Computed values

Within r²SCAN+rVV10, a neutral missing Fe atom in Sc₂FeAu in P4/mmm, tetragonal (32-atom cell, from the pure elements) is found to have an E_f of 0.4 eV. Within GGA-PBEsol, a neutral missing Ru atom (next to 6 Al, 6 Ru and 2 Ta) in TaRu₆Al₅ in Cmmm, orthorhombic (36-atom cell, from the pure elements) is found to have an E_f of 2.0 eV. Within rev-vdW-DF2, a neutral Zr-on-Pd antisite (site 4 of 4) in Zr2Pd9Ge in P4/mmm (24-atom cell, from the pure elements) (remark: doubtful: it includes the strain energy of another functional's geometry) is found to have an E_f of 0.5 eV. Within HSE06, a neutral Si vacancy (next to 6 Ni and 3 Ti) in TiNiSi in P-62m (27-atom cell, from the pure elements) (remark: doubtful: it includes the strain energy of another functional's geometry) is found to have an E_f of 2.8 eV. A neutral Ga-on-P antisite in CuPt-ordered Ga2PAs in R3m (28-atom cell, from the pure elements) was studied in PET-OMat-S (machine-learned potential), where its E_f equals 2.1 eV. A neutral Sr-on-Ba antisite defect in Ba₄SrAu₂O₈ in I4/mmm, tetragonal (30-atom cell, from the pure elements) was studied in GGA-PBEsol, where its E_f equals -0.2 eV. A neutral missing Cd atom (site 5 of 6) in Cd₈S₇Se in Pmm2, orthorhombic (32-atom cell, from the pure elements) was studied in PET-OMat-S (machine-learned potential), where its E_f equals 3.5 eV. A neutral Sc interstitial in Y₂Sc₃InN₆ in Pmm2, orthorhombic (24-atom cell, from the pure elements) was studied in optB88-vdW (remark: doubtful: it includes the strain energy of another functional's geometry), where its E_f equals 4.4 eV.